DFT results

crystal	symmetry	case	theory	DOS near E<sub>F</sub> (about ±0.4 eV) [states/eV per atom]
La<sub>4</sub>Pt<sub>3</sub>Cu	Pmm2, No. 25	-	DFT-HSE06	0.676
TiTa<sub>2</sub>NbC<sub>4</sub>	P4mm, No. 99	zirconium dopant on a tantalum site (site 1 of 2), 1/8 substitution	DFT (LDA)	0.313